Simulation summary

Task: estimate the r2SCAN meta-GGA result for Ca$_{5}$GeP$_{2}$ (Pnma, no. 62).
Answer: computed bandgap 0.67 eV

Q: What does r2SCAN meta-GGA give for Re$_{9}$Os$_{9}$B$_{2}$ (P$\bar{6}$m2, no. 187)?
A: The shear modulus G is 243 GPa and the E-modulus is 607 GPa.